First-principles data

[DFT-PBEsol] cubic Laves phase Co₂Nb, Bi_Nb center, substituted fraction x = 1/8: energy of substitution = 1.56 eV